Calculated properties

amorphous SiO2 with 4.1 OH per nm², surface Si atom (bonded to 3 O, and to O of the adsorbate; 3.4 Å below the adsorbate-free surface's top heavy atom) beside adsorbed atomic O, coverage 0.69 per nm² by r2SCAN+rVV10 (remark: one small patch, and a learned potential made the glass; the surface is metastable, as it has a lower form; a bond of the surface opens) → shortest bond length Si-O 1.60 Å, longest bond length Si-O 1.61 Å, bond length Si-O (to the adsorbate) 1.68 Å
the reaction SiH4* + Cl* → SiH3* + HCl* on Co/Si-terminated CoSi(100) by harmonic transition-state theory on optB88-vdW//rev-vdW-DF2 (remark: the same calculation in rev-vdW-DF2 missed its lab check on barriers) → log10 of the forward rate constant in s⁻¹ (200 °C, per site at unit coverages) 5.8, log10 of the forward rate constant in s⁻¹ (300 °C, per site at unit coverages) 7.0, log10 of the forward rate constant in s⁻¹ (400 °C, per site at unit coverages) 7.8, log10 of the backward rate constant in s⁻¹ (300 °C, per site at unit coverages) 12.1
a-In–Ga–Zn–O with cation ratio In:Ga:Zn = 5:1:6, O atom (bonded to 1 In, 1 Ga and 2 Zn; 3.15 Å from the defect) at interstitial H (charge -1; as a hydroxyl; nearest metals Zn at 2.4 Å, Zn at 2.5 Å, In at 2.5 Å, Zn at 2.5 Å and In at 2.9 Å) by r2SCAN (remark: such values missed their lab check; a learned potential made the glass; metals trap two of the electrons, and in HSE06 such forms are almost never as stable as charge +1; includes a lasting rearrangement of the glass) → quadrupole coupling C_Q of ¹⁷O -2.30 MHz, field-gradient asymmetry η 0.89
F-doped amorphous In-Zn-O (one F_O, In:Zn = 1:3), at an O site originally bonded to Zn at 1.99 Å, Zn at 2.02 Å, In at 2.13 Å, In at 2.30 Å, Fermi level at the conduction band minimum, against ½F2 and ½O2 by DD-PBE0 (remark: a learned potential made the glass; not checked against measurements; one site in one model) → formation energy (charge +1) -0.34 eV, formation energy (charge -1) 0.54 eV